Computed values

| Compound | Method | Remark | log10 of the rate constant of the forward reaction in s⁻¹ at 200 °C | log10 of the rate constant of the forward reaction in s⁻¹ at 300 °C | log10 of the rate constant of the forward reaction in s⁻¹ at 400 °C | log10 of the reverse rate coefficient in s⁻¹ per surface site at 300 °C, for unit coverages of the reacting species | log10 of the probability of reaction per surface impingement from the gas at 300 °C |
|---|---|---|---|---|---|---|---|
| decomposition of surface-bound BHCl$_{2}$ to surface-bound BHCl and chlorine adatom on Ni(111) | harmonic transition-state theory on rev-vdW-DF2 | this method missed its lab check on barriers | 11.8 | 12.0 | 12.1 | 5.7 | 0.0 |